Crystal; System; Functional; Remark; Bond dissociation energy at 0 K [eV]
gas-phase dissociation Mo(NtBu)Br → MoBr + NtBu; -; CCSD(T)//ωB97X-D3(BJ); "not checked against measurements; a large triples correction"; 4.94
the gas-phase dissociation LaCl3(CO) → LaCl3 + CO; -; CCSD(T)//ωB97X-D3(BJ); not checked against measurements; 0.47
gas-phase dissociation BMe2(acac) → BMe(acac) + CH3; acac: acetylacetonato; PBE0-D3(BJ)//ωB97X-D3(BJ); not checked against measurements; 2.16
gas-phase dissociation ScCl2(NHtBu) → ScCl(NHtBu) + Cl; -; B2GP-PLYP-D3(BJ)//ωB97X-D3(BJ); not checked against measurements; 5.43
gas-phase dissociation ScEt3 → ScEt2 + C2H5; -; ωB97M-V//ωB97X-D3(BJ); not checked against measurements; 2.92
the gas-phase dissociation Mg(iPr)2 → Mg(iPr) + iPr; -; B2GP-PLYP-D3(BJ)//ωB97X-D3(BJ); not checked against measurements; 1.99
gas-phase dissociation IrCp(CO)(thf) → IrCp(thf) + CO; thf: tetrahydrofuran; r2SCAN-D4//ωB97X-D3(BJ); "not checked against measurements; a ground state's spin is unsure"; 3.14
gas-phase dissociation Sc(iPr)Cl2 → Sc(iPr)Cl + Cl; -; ωB97M-V//ωB97X-D3(BJ); not checked against measurements; 5.35
the gas-phase dissociation ZrF4(PH3) → ZrF4 + PH3; -; CCSD(T)//ωB97X-D3(BJ); not checked against measurements; 0.39
gas-phase dissociation SiF3(iPr-amd) → SiF2(iPr-amd) + F; iPr-amd: N,N'-diisopropylacetamidinato; PBE0-D3(BJ)//ωB97X-D3(BJ); not checked against measurements; 6.65
the gas-phase dissociation Htriaz → (CH3)2CHNNNH + iPr; parent molecule: 1,3-diisopropyltriazene; CCSD(T)//ωB97X-D3(BJ); not checked against measurements; 3.33
gas-phase dissociation Zr(NCO)(NMe2)3 → Zr(NMe2)3 + NCO; -; PBE0-D3(BJ)//ωB97X-D3(BJ); not checked against measurements; 5.38
gas-phase dissociation SbCl2(NHtBu) → SbCl2 + NHtBu; -; PBE0-D3(BJ)//ωB97X-D3(BJ); not checked against measurements; 2.62
gas-phase dissociation SbCl2(NEtMe) → SbCl2 + NEtMe; -; CCSD(T)//ωB97X-D3(BJ); not checked against measurements; 2.47
the gas-phase dissociation WCl5(NMe3) → WCl4(NMe3) + Cl; -; B2GP-PLYP-D3(BJ)//ωB97X-D3(BJ); not checked against measurements; 2.63
gas-phase dissociation LaH(iPr)2 → LaH(iPr) + iPr; -; ωB97M-V//ωB97X-D3(BJ); not checked against measurements; 2.58
the gas-phase dissociation La(NH2)(OEt)2 → La(OEt)2 + NH2; -; B2GP-PLYP-D3(BJ)//ωB97X-D3(BJ); not checked against measurements; 3.79
gas-phase dissociation SnF(hmds) → Sn(hmds) + F; hmds: bis(trimethylsilyl)amido; ωB97M-V//ωB97X-D3(BJ); not checked against measurements; 5.28
dissociation of hexafluoroacetylacetonate from SiCl₃(hfac) in the gas phase; hfac: hexafluoroacetylacetonato; r2SCAN-D4//ωB97X-D3(BJ); not checked against measurements; 3.91
the gas-phase dissociation P(NMe2)3 → P(NMe2)2 + NMe2; -; CCSD(T)//ωB97X-D3(BJ); not checked against measurements; 3.01
gas-phase dissociation Hf(allyl)(NMe2)3 → Hf(allyl)(NMe2)2 + NMe2; -; PBE0-D3(BJ)//ωB97X-D3(BJ); not checked against measurements; 3.34
the gas-phase dissociation SbCl2(OiPr) → SbCl2 + OiPr; -; ωB97M-V//ωB97X-D3(BJ); not checked against measurements; 3.17
the gas-phase dissociation Hf(OMe)4(OMe2) → Hf(OMe)4 + Me2O; -; r2SCAN-D4//ωB97X-D3(BJ); not checked against measurements; 0.47
the gas-phase dissociation GeH3(OSiMe3) → GeH2(OSiMe3) + H; -; CCSD(T)//ωB97X-D3(BJ); not checked against measurements; 3.57
gas-phase dissociation Co(NH2)(cod) → Co(cod) + NH2; cod: 1,5-cyclooctadiene; B2GP-PLYP-D3(BJ)//ωB97X-D3(BJ); "not checked against measurements; spin-contaminated"; 3.17
the gas-phase dissociation Hf(OMe)3(OSiMe3) → Hf(OMe)3 + OSiMe3; -; ωB97M-V//ωB97X-D3(BJ); not checked against measurements; 5.99
reaction Ru(PF₃)₅(g) → Ru(PF₃)₄(g) + PF₃(g); -; ωB97M-V//ωB97X-D3(BJ); not checked against measurements; 1.84
gas-phase dissociation Hf(GeH3)(NMe2)3 → Hf(GeH3)(NMe2)2 + NMe2; -; B2GP-PLYP-D3(BJ)//ωB97X-D3(BJ); not checked against measurements; 4.52
the gas-phase dissociation Mg(OH)(hfac) → Mg(hfac) + OH; hfac: hexafluoroacetylacetonato; ωB97M-V//ωB97X-D3(BJ); not checked against measurements; 4.88
removal of one fluorine atom from an isolated MoF₅(NiPr₂) molecule to leave MoF₄(NiPr₂); -; r2SCAN-D4//ωB97X-D3(BJ); not checked against measurements; 3.76
the gas-phase dissociation NbCl5(OMe2) → NbCl4(OMe2) + Cl; -; B2GP-PLYP-D3(BJ)//ωB97X-D3(BJ); not checked against measurements; 2.99
reaction CF₃CHFCF₃(g) → CF₃CHF(g) + CF₃(g); parent molecule: 1,1,1,2,3,3,3-heptafluoropropane; CCSD(T)//ωB97X-D3(BJ); not checked against measurements; 4.02